{"formula": "rhombohedral Cl3Ge2Mg2N3", "sg": "R3", "xc": "r²SCAN", "directionally averaged hole effective mass (harmonic mean) [m_e]": 1.373}
{"formula": "monoclinic SSeSr", "sg": "Cc", "xc": "r²SCAN", "remark": "doubtful", "directionally averaged hole effective mass (harmonic mean) [m_e]": 1.153}
{"formula": "InSbS3", "sg": "C2/m", "xc": "PBE+D3(BJ)", "directionally averaged hole effective mass (harmonic mean) [m_e]": 0.713}
{"formula": "Cl2Pb", "case": "2D sheet", "xc": "r²SCAN", "directionally averaged hole effective mass (harmonic mean) [m_e]": 1.825, "in-plane ⟨Y_2D⟩ [N/m]": 16.30}
{"formula": "orthorhombic PtRb2S2", "sg": "Immm", "case": "uniaxially strained by -3.6% along [100], zero transverse strain", "xc": "r²SCAN", "directionally averaged hole effective mass (harmonic mean) [m_e]": 1.396}
{"formula": "cubic Ca2O6SnTi", "sg": "Fm-3m", "case": "with the lattice vectors of Sr2TiSnO6", "xc": "GGA-PBE", "remark": "doubtful", "directionally averaged hole effective mass (harmonic mean) [m_e]": 1.132}
{"formula": "GeSe", "case": "2D sheet, with the lattice vectors of GeTe", "xc": "GGA-PBE", "directionally averaged hole effective mass (harmonic mean) [m_e]": 0.311}
{"formula": "LaNaOS", "sg": "P4/nmm", "xc": "GGA-PBEsol", "directionally averaged hole effective mass (harmonic mean) [m_e]": 0.749}
{"formula": "trigonal Cd2MgSe3", "sg": "P3m1", "case": "uniaxially strained by +4.5% along [1-100], zero transverse strain", "xc": "GGA-PBEsol", "directionally averaged hole effective mass (harmonic mean) [m_e]": 0.220, "E_strain [meV per atom]": 12.29, "uniaxial stress (tension positive) [GPa]": 3.289}
{"formula": "monoclinic ordered Ga0.5Al1.5S3", "sg": "Cm", "xc": "DFT-LDA", "remark": "doubtful", "directionally averaged hole effective mass (harmonic mean) [m_e]": 0.770}
{"formula": "rhombohedral Li8O6Pb", "sg": "R-3", "xc": "GGA-PBE", "remark": "doubtful", "directionally averaged hole effective mass (harmonic mean) [m_e]": 1.630}
{"formula": "orthorhombic Ca2HfO6Sn", "sg": "Pmm2", "xc": "RPBE", "remark": "doubtful", "directionally averaged hole effective mass (harmonic mean) [m_e]": 1.671}
{"formula": "trigonal C2HfSi", "sg": "P3m1", "xc": "r²SCAN", "directionally averaged hole effective mass (harmonic mean) [m_e]": 1.062}
{"formula": "orthorhombic O6PbSr2Zr", "sg": "Amm2", "xc": "PBEsol+U", "directionally averaged hole effective mass (harmonic mean) [m_e]": 1.276}
{"formula": "Ga3Al2N5", "sg": "R3m", "case": "-0.75% biaxial strain in the (0001) plane", "xc": "r2SCAN+rVV10", "directionally averaged hole effective mass (harmonic mean) [m_e]": 0.578}
{"formula": "trigonal O2SeY2", "sg": "P-3m1", "xc": "GGA-PBEsol", "directionally averaged hole effective mass (harmonic mean) [m_e]": 0.617}
{"formula": "rhombohedral HfO6SnZn2", "sg": "R3", "xc": "optB86b-vdW+U", "remark": "doubtful", "directionally averaged hole effective mass (harmonic mean) [m_e]": 1.905}
{"formula": "ScAlN2", "sg": "P-6m2", "case": "on the lattice of GaAlN2", "xc": "rSCAN", "directionally averaged hole effective mass (harmonic mean) [m_e]": 0.393}
{"formula": "monoclinic ordered Ge0.5Si2.5N4", "sg": "Pm", "case": "(001) plane strained biaxially by +3%", "xc": "GGA-PBEsol", "directionally averaged hole effective mass (harmonic mean) [m_e]": 1.039, "E_strain [meV per atom]": 25.12, "average in-plane stress (σ_xx + σ_yy)/2 (tensile > 0) [GPa]": 12.17}
{"formula": "tetragonal LaLiO6Ti2", "sg": "I-42m", "case": "at p = 3 GPa", "xc": "mBJ", "directionally averaged hole effective mass (harmonic mean) [m_e]": 2.751}
{"formula": "Ca2HfO4", "sg": "Pbam", "xc": "SCAN", "directionally averaged hole effective mass (harmonic mean) [m_e]": 1.515}
{"formula": "monoclinic ordered GeS0.25Se0.75", "sg": "Pm", "xc": "rev-vdW-DF2", "directionally averaged hole effective mass (harmonic mean) [m_e]": 0.539}
{"formula": "AlPO4", "sg": "I-4", "case": "-0.75% biaxial strain in the (001) plane", "xc": "r²SCAN", "remark": "doubtful", "directionally averaged hole effective mass (harmonic mean) [m_e]": 4.800}
{"formula": "trigonal CdS", "sg": "P3m1", "case": "(0001) plane strained biaxially by +1.5%", "xc": "r²SCAN", "directionally averaged hole effective mass (harmonic mean) [m_e]": 0.385, "E_strain [meV per atom]": 3.117, "average in-plane stress (σ_xx + σ_yy)/2 (tensile > 0) [GPa]": 1.456, "experiment": "unstrained CdS (wurtzite, P63mc): hole mass = 0.8 m_e"}
{"formula": "orthorhombic Ga2InN7Sc2Y2", "sg": "Imm2", "case": "(010) plane strained biaxially by -1%", "xc": "r²SCAN", "directionally averaged hole effective mass (harmonic mean) [m_e]": 0.511, "E_strain [meV per atom]": 3.047, "average in-plane stress (σ_xx + σ_yy)/2 (tensile > 0) [GPa]": -4.178}
{"formula": "CaCl2", "case": "sheet, +3% uniaxial strain in its plane, at right angles to a shortest lattice vector, other dimensions held", "xc": "DFT-LDA", "remark": "doubtful", "directionally averaged hole effective mass (harmonic mean) [m_e]": 3.118}
{"formula": "monoclinic HfO6SiZr", "sg": "P2", "case": "uniaxially strained by +4.5% along [010], zero transverse strain", "xc": "GGA-PBEsol", "remark": "doubtful", "directionally averaged hole effective mass (harmonic mean) [m_e]": 2.381, "E_strain [meV per atom]": 13.89}
{"formula": "monoclinic LuO8ScTa2", "sg": "P2", "case": "uniaxially strained by +3% along [001], zero transverse strain", "xc": "GGA-PBE", "directionally averaged hole effective mass (harmonic mean) [m_e]": 2.485, "E_strain [meV per atom]": 9.013, "uniaxial stress (tension positive) [GPa]": 8.101}
{"formula": "monoclinic Cl4CuGa", "sg": "P2/m", "xc": "DFT-LDA", "remark": "doubtful", "directionally averaged hole effective mass (harmonic mean) [m_e]": 4.815}
{"formula": "rhombohedral GaN2Y", "sg": "R-3m", "xc": "optB88-vdW", "directionally averaged hole effective mass (harmonic mean) [m_e]": 0.669, "arithmetic mean of the Voigt and Reuss shear moduli [GPa]": 41.89, "polycrystalline Young's modulus (Hill) [GPa]": 116.2, "C11 [GPa]": 296.4, "C12 [GPa]": 128.1}
{"formula": "Pt2S2SeSnTe3", "case": "2D sheet, uniaxially strained by +1.2% along a shortest lattice vector", "xc": "GGA-PBEsol", "remark": "doubtful", "directionally averaged hole effective mass (harmonic mean) [m_e]": 0.833}
{"formula": "rhombohedral RbS2Y", "sg": "R-3m", "xc": "GGA-PBE", "directionally averaged hole effective mass (harmonic mean) [m_e]": 0.583}